Simulation summary

compound, symmetry, system, functional, remark, highest-frequency Γ mode without LO–TO splitting [cm-1]
As4 Cs1 Mg3 Rb1 Si1, P2, +3% shear strain between [010] and [100], DFT-r2SCAN, without LO-TO splitting, 379
ZnAu2Al, P4/mmm, -, MACE-MPA-0 (machine-learned potential), without LO-TO splitting, 191
Ba1 Ge2 O6 Sr1, Fm-3m, -, DFT (LDA), without LO-TO splitting, 768
Ti2Rh, I4/mmm, "-3.6% biaxial strain in the (001) plane, other dimensions held", HISS, without LO-TO splitting, 411
titanium disulfide (TiS2), P6_3mc, +2.4% biaxial strain in the (0001) plane, rVV10, without LO-TO splitting, 347
Ta2MoWC3, R3m, -, PET-OMat-S (machine-learned potential), without LO-TO splitting, 656
Au1 Li1 P2, C2/m, -, SevenNet-0 (machine-learned potential), without LO-TO splitting, 385
F6 Li1 V1, Fm-3m, -, DFT-HSE06, without LO-TO splitting, 712
Co1 Pd1, P4/mmm, -, PET-OMat-S (machine-learned potential), without LO-TO splitting, 212
V2MoPd, P4/mmm, -, PET-MAD-S 1.6 (machine-learned potential), without LO-TO splitting, 266
F6 Ga1 In1 Mn1, P312, +1.5% biaxial strain in the (0001) plane, DFT-HSE06, without LO-TO splitting, 504
Nb2Sn, Cmmm, on the lattice of Hf2Sn, DFT-HSE06, without LO-TO splitting, 194